DFT results

Task: estimate the r²SCAN result for AST zeolite SiO2 [Fm-3m].
Answer: density of states effective mass for electrons 0.70 m₀, NC (300 K) 1.5e+19 cm^-3, energy separation between the two lowest conduction bands 1.58 eV, density of states effective mass of holes 23 m₀, valence-band effective DOS at room temperature 2.8e+21 cm^-3 and valence-band separation Ev1 − Ev2 0.08 eV

Task: estimate the r²SCAN result for Ca3N2 [P-3m1].
Answer: density of states effective mass for electrons 1.9 m₀, NC (300 K) 6.5e+19 cm^-3, energy separation between the two lowest conduction bands 1.58 eV, hole effective mass 2.4 m₀, density of states effective mass of holes 6.8 m₀ and valence-band effective DOS at room temperature 4.5e+20 cm^-3

Task: estimate the r²SCAN+rVV10 result for RbHoGeS3 [P21/m].
Answer: density of states effective mass for electrons 1.7 m₀, NC (300 K) 5.8e+19 cm^-3, energy separation between the two lowest conduction bands 0.77 eV, hole effective mass 0.99 m₀, density of states effective mass of holes 4.2 m₀ and valence-band effective DOS at room temperature 2.2e+20 cm^-3

Q: What does r²SCAN+rVV10 give for CsPmSnS3 [P21/m]?
A: The density of states effective mass for electrons is 0.95 m₀, the NC (300 K) is 2.3e+19 cm^-3, the energy separation between the two lowest conduction bands is 0.48 eV, the hole effective mass is 1.4 m₀, the density of states effective mass of holes is 4.9 m₀ and the valence-band effective DOS at room temperature is 2.7e+20 cm^-3.

Q: What does r²SCAN+rVV10 give for CrAt3 [R-3]?
A: The density of states effective mass for electrons is 5.7 m₀, the NC (300 K) is 3.4e+20 cm^-3, the CB1–CB2 separation within the CBM spin channel is 0.00 eV, the separation between the spin-up and spin-down conduction band minima is 1.40 eV, the hole effective mass is 1.1 m₀ and the density of states effective mass of holes is 1.7 m₀.

Q: What does r²SCAN give for La2B8O15 [P2/c]?
A: The density of states effective mass for electrons is 45 m₀, the NC (300 K) is 7.5e+21 cm^-3, the energy separation between the two lowest conduction bands is 0.00 eV, the hole effective mass is 4.1 m₀, the density of states effective mass of holes is 7.0 m₀ and the valence-band effective DOS at room temperature is 4.6e+20 cm^-3.

Q: What does r²SCAN+U give for MnVP2O7 [C2]?
A: The density of states effective mass for electrons is 0.31 m₀, the NC (300 K) is 4.4e+18 cm^-3, the CB1–CB2 separation within the CBM spin channel is 1.83 eV, the separation between the spin-up and spin-down conduction band minima is 0.13 eV, the hole effective mass is 19 m₀ and the density of states effective mass of holes is 14 m₀.

Q: What does r²SCAN+rVV10 give for K2AsBr5 [I4mm]?
A: The density of states effective mass for electrons is 1.6 m₀, the NC (300 K) is 4.9e+19 cm^-3, the energy separation between the two lowest conduction bands is 0.97 eV, the hole effective mass is 2.2 m₀, the density of states effective mass of holes is 6.1 m₀ and the valence-band effective DOS at room temperature is 3.7e+20 cm^-3.